Computed values

## Ni₂Si₂V (I4/mmm)
PBEsol results
lowest zone-centre optic mode frequency (negative when imaginary): 158.6 1/cm

## GaPSr (P4/nmm)
SevenNet-l3i5 (machine-learned potential) results
lowest zone-centre optic mode frequency (negative when imaginary): -51.62 1/cm

## Bi₂GeS (I-42d)
PBEsol results
lowest zone-centre optic mode frequency (negative when imaginary): -80.20 1/cm

## Cu2GaFeTe4 (I-4)
MACE-MPA-0 (machine-learned potential) results
lowest zone-centre optic mode frequency (negative when imaginary): 65.36 1/cm

## Pd2Ag2Al (I4/mmm)
PBEsol results
lowest zone-centre optic mode frequency (negative when imaginary): 86.03 1/cm
basal-plane resistivity due to electron-phonon scattering at 300 K: 4.154 μΩ cm
phonon contribution to the c-axis resistivity at 300 K: 3.127 μΩ cm
electron-phonon coupling parameter: 0.136
conduction-electron mean free path at 300 K: 35.38 nm

## Al₃As₂InSb₂ (R3m), on the lattice of InAl3P2Sb2
PET-OMAD-S (machine-learned potential) results
lowest zone-centre optic mode frequency (negative when imaginary): 30.80 1/cm

## Al₂BiSb (I-42d)
PBEsol results
lowest zone-centre optic mode frequency (negative when imaginary): 46.17 1/cm

## AgSSb (C2/m), at 3 GPa
PBEsol results
lowest zone-centre optic mode frequency (negative when imaginary): 39.97 1/cm

## Ru₃Zr₅ (P4/mmm), -0.75% uniaxial strain along [110]
PBEsol results
lowest zone-centre optic mode frequency (negative when imaginary): 62.17 1/cm

## Al₂Ru₃Ta (Cmmm)
PET-OMat-S (machine-learned potential) results
lowest zone-centre optic mode frequency (negative when imaginary): 119.9 1/cm

## CuSi₂ (Fm-3m)
PBEsol results
lowest zone-centre optic mode frequency (negative when imaginary): 231.4 1/cm

## rhombohedral barium bismuth oxide, +3.38% shear strain between [1-100] and [0001]
PET-OMAD-S (machine-learned potential) results
remark: doubtful: the cells may differ in a second way, such as a distortion that only some of them made, so their differences needn't come from the stated change
lowest zone-centre optic mode frequency (negative when imaginary): 51.27 1/cm

## In₂P₂Sr (R-3m)
PET-OMat-S (machine-learned potential) results
lowest zone-centre optic mode frequency (negative when imaginary): 52.46 1/cm

## S₃Se₇SnW₄ (P3m1), on the lattice of SnPt4S3Se7
rVV10 results
lowest zone-centre optic mode frequency (negative when imaginary): 21.77 1/cm

## Rb2AuCl (Cmcm), -1.2% uniaxial strain along [010]
PET-OMAD-S (machine-learned potential) results
lowest zone-centre optic mode frequency (negative when imaginary): 23.66 1/cm

## MgZn2Ga2O6 (R3m)
PBEsol results
lowest zone-centre optic mode frequency (negative when imaginary): 57.70 1/cm
orientationally averaged electronic relative permittivity ε_r,∞: 4.238
orientationally averaged refractive index in the long-wavelength limit: 2.059
birefringence Δn (n_e − n_o): -0.017

## GaNY₃ (Pm-3m)
vdW-DF2 results
lowest zone-centre optic mode frequency (negative when imaginary): 90.90 1/cm

## C₄HfTa₂W (Pmm2)
PBEsol results
lowest zone-centre optic mode frequency (negative when imaginary): 60.01 1/cm

## pilsenite (Bi₄Te₃), at 1.5 GPa
rVV10 results
lowest zone-centre optic mode frequency (negative when imaginary): 31.21 1/cm

## Ag2Ni5 (I4/mmm)
PBEsol results
lowest zone-centre optic mode frequency (negative when imaginary): 72.17 1/cm

## CoNi₅ (P4/mmm), +1.6% uniaxial strain along [110]
r2SCAN results
lowest zone-centre optic mode frequency (negative when imaginary): 110.2 1/cm

## ordered CaS₀.₂₅Se₀.₇₅ (Cmmm), -1.2% biaxial strain in the (001) plane
PBEsol results
lowest zone-centre optic mode frequency (negative when imaginary): 86.13 1/cm
orientationally averaged electronic relative permittivity ε_r,∞: 5.742
orientationally averaged refractive index in the long-wavelength limit: 2.396

## Bi₂O₇Sr₂ (Imma), +0.5% biaxial strain in the (010) plane
HSE06 results
lowest zone-centre optic mode frequency (negative when imaginary): 51.63 1/cm

## Au₂Bi₂CsK₃ (Pm)
r2SCAN results
lowest zone-centre optic mode frequency (negative when imaginary): 28.96 1/cm

## Mn2RhGe (P4/mmm)
HSE06 results
lowest zone-centre optic mode frequency (negative when imaginary): 122.5 1/cm

## AuCa₂Ga₃ (Cm)
HSE06 results
lowest zone-centre optic mode frequency (negative when imaginary): 64.22 1/cm

## Cd3WN4 (I-42m)
PBEsol results
lowest zone-centre optic mode frequency (negative when imaginary): 86.53 1/cm
Tr(κ_L)/3 at 300 K: 12.18 W m-1 K-1
lattice thermal conductivity κ_⊥ (normal to c) at 300 K: 12.48 W m-1 K-1
κ_l,avg (300 K, no isotope scattering): 12.48 W m-1 K-1

## SSeZr (P2/m)
rVV10 results
lowest zone-centre optic mode frequency (negative when imaginary): 62.86 1/cm

## Pb2CGe (P63mc)
PET-MAD-S 1.6 (machine-learned potential) results
lowest zone-centre optic mode frequency (negative when imaginary): 27.09 1/cm

## Hf3MoC4 (Cmmm)
HSE06 results
lowest zone-centre optic mode frequency (negative when imaginary): 107.2 1/cm

## AlN₇Sc₆ (Immm), +0.8% biaxial strain in the (001) plane
PBEsol results
lowest zone-centre optic mode frequency (negative when imaginary): -57.92 1/cm

## AgBa₂O₆Re (Fm-3m)
PBEsol results
remark: doubtful: two programs disagree under PBEsol
lowest zone-centre optic mode frequency (negative when imaginary): -186.5 1/cm